Li2InGaSe4 (space group I-42m) was studied in SOGGA, where its orientationally averaged effective hole mass (harmonic average) equals 0.297 mₑ, its Voigt–Reuss–Hill shear modulus equals 13.01 GPa, its modulus of elasticity (Hill average) equals 31.79 GPa, its Poisson's ratio (Voigt–Reuss–Hill average) equals 0.222 and its aggregate compressional wave velocity VP equals 2.777 km s⁻¹. Within PBEsol, hexagonal ScGaO3 (space group P63/mmc) is found to have a mass per unit volume of 4.669 g/cm^3, a mean nearest-neighbour distance of 2.035 Å, a cell length a of 3.304 Å, a c-axis length of 12.24 Å and an average distance from the Ga site to its 6 nearest neighbors of 2.119 Å.